Task: estimate the spin-polarised G0W0 from HSE06 result for O3-CrKS₂ (start: HSE06).
Answer: separation between the conduction band edge and the lowest unoccupied d level in G₀W₀ starting from HSE06 0.00 eV

Task: estimate the spin-polarised G0W0 from HSE06 result for BeFe₂SO₄F₄ (No. 38) (start: HSE06).
Answer: separation between the conduction band edge and the lowest unoccupied d level in G₀W₀ starting from HSE06 0.00 eV

Task: estimate the spin-polarised G0W0 from HSE06 result for ScMnO₃ (No. 9) (start: HSE06).
Answer: separation between the conduction band edge and the lowest unoccupied d level in G₀W₀ starting from HSE06 0.00 eV

Task: estimate the spin-polarised G0W0 from HSE06 result for CrNaO₂ (No. 82) (start: HSE06).
Answer: separation between the conduction band edge and the lowest unoccupied d level in G₀W₀ starting from HSE06 0.00 eV